Calculated properties

r²SCAN gives orthorhombic GdScSi₂ (Amm2, #38) a net magnetic moment of 1.9 μB/atom.
MACE-MPA-0 (machine-learned potential) predicts that Na2Te (Pnma) has a formation energy of -0.9 eV/atom. In experiments on Na2Te (Fm-3m), the formation enthalpy is -349.4 kJ/mol (298 K).
MACE-MPA-0 (machine-learned potential) predicts that tetragonal NiPtCo₂Al₈ (P422, #89) has a volume of 15 Å³/atom.
LDA predicts that the (101̄0) trigonal YSc₂N₃ surface (P3̄m1, #164) (8.5 Å film) has a calculated band gap of 0.0 eV.
r²SCAN predicts that C substituting for N (next to 2 Hf and 4 Ti) in HfTi5N6 (P-1) (1 in 12) has a density of states within about 0.4 eV of the Fermi level of 0.380 states/eV per atom.
GGA-PBE gives a neutral germanium vacancy (VGe) (site 2 of 2) in trigonal Ge₃N₄ (P31c, #159) (28-atom cell) a net spin moment of the cell of 4 μB and a largest spin moment on one atom of 1.051 μB.
GGA-PBE gives cubic ordered Mg₀.₂₅Zn₀.₇₅S (P4̄3m, #215) a formation energy of -0.9 eV/atom.
MACE-MPA-0+D3(BJ) (machine-learned potential) gives GdGa3O6 (R3) a shear modulus (Hill average) of 63.02 GPa, a Young's modulus (Hill average) of 167.6 GPa, a highest zone-centre vibration of the computed cell of 664.5 cm⁻¹, a Poisson's ratio (Hill average) of 0.329, a longitudinal speed of sound in a polycrystal of 5.927 km/s and a transverse speed of sound in a polycrystal of 2.989 km/s.
r²SCAN gives phosphorus replacing sulfur (PS) (site 5 of 7) in trigonal W₃TaS₇Se (P3m1, #156) (14.3% P) a density of states within about 0.4 eV of the Fermi level of 0.254 states/eV per atom.
PET-OMAD-S (machine-learned potential) predicts that the (1 0 0) tetragonal AlSnN₂Br surface (I4̄m2, #119) (3.7 Å film) has a surface energy of 0.4 J/m2.
r²SCAN predicts that Na3OCl (Pm-3m) has a mean electron effective mass of 0.38 m_e.
rev-vdW-DF2 predicts that neutral antisite selenium on the tungsten sublattice (SeW) (next to 3 Se and 3 Te) in trigonal ordered WSe₁.₅Te₀.₅ (P3m1, #156) (24-atom cell, from the pure elements) has a formation energy of 3.1 eV.
optB88-vdW predicts that the (0 1 0) orthorhombic TiW surface (Cmmm, #65) (6.8 Å film) (remark: doubtful: it includes the strain energy of another functional's geometry) has a surface energy of 2.6 J/m2.
r2SCAN+D3(BJ) gives bismuth replacing selenium (BiSe) in hexagonal TaWS₂Se₂ (P6̄m2, #187) (1 in 8) (remark: doubtful: the cells may differ in a second way, such as a distortion that only some of them made, so their differences needn't come from the stated change) a density of states within about 0.4 eV of the Fermi level of 0.431 states/eV per atom.
HSE06@PBE predicts that a neutral tellurium vacancy (VTe) in tetragonal ordered CdTe₀.₅Se₀.₅ (P4̄m2, #115) (32-atom cell) has a calculated widest gap near the Fermi level of 1.326 eV and a calculated gap between filled and empty levels of 1.326 eV.
r²SCAN gives tetragonal BaCaW₂O₈ (I4̄, #82) a volume of 15 Å³/atom.
PET-MAD-S 1.6 (machine-learned potential) predicts that the (112̄0) rhombohedral AlInO₃ surface (R3c, #161) (10.4 Å film) has a surface energy of 1.5 J/m2.
rev-vdW-DF2 predicts that a sheet of SnPtSSe3 (C2/m) (2 layers) has an electron affinity of 5.2 eV.
rSCAN gives a neutral silicon vacancy (VSi) (next to 1 Mo, 3 Nb, 5 Si and 1 W) in orthorhombic NbWMoSi₆ (Fmm2, #42) (27-atom cell, from the pure elements) (remark: doubtful: it includes the strain energy of another functional's geometry) a formation energy of 2.8 eV.
PBE+D3 predicts that monoclinic CaCdCl₄ (C2/m, #12) has a mean electron effective mass of 0.48 m_e.
EAM (force field) gives tetragonal AgCu (P4/nmm, #129) a volume of 14 Å³/atom.
HSE gives a 2D sheet of monoclinic ZrSnS₂Se₂ (Pm, #6) (3 layers) (remark: doubtful) an electron affinity of 6.4 eV.
r²SCAN gives the (0 0 1) MnP-type CrP surface (11.9 Å film) (remark: doubtful) a work function of 5.0 eV.
rev-vdW-DF2 predicts that neutral lithium at an interstitial site (Liᵢ) in CdCl2-type NiI₂ (24-atom cell) (remark: doubtful) has a net spin moment of the cell of 0.002 μB and a largest spin moment on one atom of 1.131 μB.